Calculated properties

Compound; Space group; Method; Splitting of the top two valence bands [eV]
LiAgCeCl6; P-31c; r2SCAN+rVV10; 0.00
silicon dioxide (SiO2); Ama2; DFT-r2SCAN; 0.01
KSO3Cl; Pnma; DFT-r2SCAN; 0.00
Cs2TeI4Br2; I4/mmm; r2SCAN+rVV10; 0.24
GeO2; C2; DFT-r2SCAN; 0.01
CsK2TaO4; I-42m; DFT-r2SCAN; 0.00
CsNaAgAs; P21/m; r2SCAN+rVV10; 0.00
LaNbRh2Sb2; Pmn21; DFT-r2SCAN; 0.16
C26H18N8O6; P-1; r2SCAN+rVV10; 0.04
tungsten dinitride (WN2); P6422; DFT-r2SCAN; 0.00
Ba2SrO3; P-3m1; DFT-r2SCAN; 0.01
KAlS2; C2/c; r2SCAN+rVV10; 0.34